First-principles data

crystal; symmetry; functional; remark; Debye characteristic temperature from elastic data [K]
hexagonal LiAgNaSb; No. 186; vdW-DF-cx; -; 238.6
orthorhombic ordered Hf0.5Ti0.5Se2; No. 31; GGA-PBEsol; -; 248.5
LaIrCuZn; R3m; r²SCAN; -; 222.0
monoclinic TlNaS5; No. 8; GGA-PBEsol; -; 179.4
Ca2RuPt3; R-3m; PET-OMat-S (machine-learned potential); -; 282.9
rhombohedral ScCdSe2; No. 166; GGA-PBEsol; -; 264.3
tetragonal CdLiPSe4; No. 82; GGA-PBEsol; -; 155.4
monoclinic ZnSr2O2Br2; No. 12; GGA-PBEsol; -; 245.0
monoclinic HfCs2Cl4Br2; No. 12; optB88-vdW; -; 150.1
tetragonal HgRbF; No. 129; PBEsol+D3; doubtful: it relaxed to a cell whose proportions differ from the given one's by over 8%; 181.3
orthorhombic Ru2ZnMo3V6; No. 71; GGA-PBEsol; -; 472.8
Ni4ZnCuAl2; Cmmm; HSE; -; 490.5
trigonal BaLaKF6; No. 143; r²SCAN; doubtful; 315.9
trigonal Sc2Te; No. 164; GGA-PBEsol; -; 261.8
ZnIn2Se4; P-42m; HISS; -; 228.9
orthorhombic ordered Ga1.5Al0.5NP; No. 35; PET-OMAD-S (machine-learned potential); -; 498.9
orthorhombic NiPtB2; No. 31; GGA-PBEsol; -; 360.4
Ba6SnGeO2; Fm-3m; MACE-MPA-0 (machine-learned potential); -; 216.5
orthorhombic Cs2SI2Cl2Br2; No. 69; PET-MAD-S 1.6 (machine-learned potential); -; 148.2
tetragonal AlWMo2; No. 123; r²SCAN; -; 378.3
Cs3KAuI2Cl; Pm; GGA-PBEsol; -; 103.1
Ca2ZnCdSi2; C2/m; PET-MAD-S 1.6 (machine-learned potential); -; 372.5
orthorhombic Cu3Ru2Mo3; No. 38; GGA-PBEsol; -; 326.0
orthorhombic Zr3SiS; No. 63; GGA-PBEsol; -; 408.8
monoclinic InBi2Te4Cl; No. 12; GGA-PBEsol; -; 135.6
Li2CaOSe; P4/mmm; GGA-PBEsol; -; 504.8
tetragonal CuNi2Nb; No. 123; HISS; -; 348.1
monoclinic HfCu2Sr2Se5; No. 12; r²SCAN; -; 241.0
tetragonal ordered Ga0.25In0.5Al0.25N; No. 82; r²SCAN; -; 524.3
tetragonal Cu2RuTi; No. 123; GGA-PBEsol; -; 441.3
monoclinic Ti2NbHfC4; No. 10; GGA-PBEsol; -; 748.9
cubic CuRhZrMg; No. 216; GGA-PBEsol; -; 320.5